Computed values

## SnSi4C5 in #119
r2SCAN results
heat of formation: -0.07 eV per atom

## VSn2S3Se3 in #146, +2.4% (0001) biaxial strain
rev-vdW-DF2 results
frequency of the lowest Γ-point optical mode (negative values denote imaginary frequencies): 50.82 cm-1

## Zn2SeTe in #31
Stillinger-Weber (force field) results
bulk modulus B: 73 GPa

## Be2Mg2Se3S in #8
WC results
remark: doubtful: it includes the strain energy of another functional's geometry
heat of formation: -1.02 eV per atom

## LiInTe2 (lithium indium ditelluride) in #164
SOGGA11-X results
theoretical band-gap energy: 2.27 eV
measured: LiInTe2 (tetragonal, I-42d): band gap = 1.5 eV (direct)

## Cu2CdTiS2Se2 in #42
PBEsol+DMFT results
largest screened d-shell local moment in the paramagnetic phase: 0.000 μ_B
maximum equal-time d-shell moment: 1.486 μ_B

## CaTi2Ir2 in #139, 7.5 GPa
PBEsol results
frequency of the lowest Γ-point optical mode (negative values denote imaginary frequencies): 112.7 cm-1

## BeO (beryllium monoxide) in #176, 4.5 GPa
r2SCAN results
frequency of the lowest Γ-point optical mode (negative values denote imaginary frequencies): 241.9 cm-1
directionally averaged lattice thermal conductivity κ_L at 300 K: 85.87 W m-1 K-1
in-plane (⊥ c) lattice thermal conductivity at 300 K: 55.91 W m-1 K-1
κ_L along the c axis at 300 K: 145.8 W m-1 K-1
κ_l,avg (300 K, no isotope scattering): 86.11 W m-1 K-1
measured: BeO (P63mc) at ambient pressure: thermal conductivity = 240 W/(m K) (298 K), thermal conductivity = 2.2 W/(cm K), or 220 W/(m K) (ceramic, 99.5% BeO); BeO (bromellite, P63mc) at ambient pressure: thermal conductivity = 370 W/(m K) (in the basal plane)